Simulation summary

1. orthorhombic LaRh(001)/6H SiC(10$\bar{1}$0) stack: r2SCAN+rVV10 shortest distance across 2.28 Å
2. monoclinic MoTe$_2$(001)/monoclinic SrSiO$_3$(10$\bar{1}$) stack: r2SCAN+rVV10 (remark: this method failed a lab check: work of separation) work of separation 0.24 J/m²
3. Si(001) with an α-FeSi$_2$ overlayer, with interfacial Sc: r2SCAN with HSE06 band edges (remark: this method failed its lab check) electron barrier 0.53 eV, hole barrier 0.59 eV
4. tetragonal BaAl$_2$Te$_4$(100) covered by tetragonal Bi$_2$O$_2$Se(112): r2SCAN+rVV10 with HSE06 band edges valence offset (film less substrate) 0.09 eV
5. AlAs$_{0.9375}$Sb$_{0.0625}$/Al$_{0.5625}$Ga$_{0.4375}$As grown on GaAs(001): HSE06 with spin–orbit coupling electron barrier from the first layer into the second 0.267 eV, hole barrier from the first layer into the second -0.089 eV, calculated first layer's gap 1.778 eV, calculated second layer's gap 1.956 eV
6. Sr$_{0.5}$Pb$_{0.5}$SnO$_3$/LaScO$_3$ grown on LaScO$_3$(001): a dielectric-dependent hybrid with spin–orbit coupling (remark: this method failed a lab check: barrier for electrons) electron barrier from the first layer into the second 2.405 eV
7. monolayer BiOBr on TiTe2: r2SCAN+rVV10 with HSE06 band edges (remark: this method failed a lab check: a barrier's change between two contacts, against spectra) hole barrier 2.967 eV
8. I4/mcm AgAuF4(110) on I-42d MgSiAs2(110): r2SCAN+rVV10 with HSE06 band edges valence offset (film less substrate) -1.46 eV, conduction offset (film less substrate) -0.92 eV
9. Zn(0001)/ZrSiO$_4$(101) (zircon type): r2SCAN+rVV10 (remark: this method failed a lab check: a work of adhesion's change between two substrates) work of separation 0.94 J/m², work of adhesion (at most twice the metal's surface energy) 0.94 J/m²
10. La$_{0.8}$Hf$_{0.2}$O$_{1.37}$N$_{0.15}$/Si interface: DFT (r2SCAN) (remark: a learned potential made the glass; this method failed its lab check) insulator density 6.724 g/cm³, insulator's optical permittivity 4.479
11. Ge(110) with a LaIr$_5$ overlayer: r2SCAN with HSE06 band edges (remark: this method failed its lab check) electron barrier 0.55 eV, hole barrier 0.11 eV
12. Cu(111)/C(111) (diamond structure): r2SCAN+rVV10 with HSE06 band edges electron barrier 3.81 eV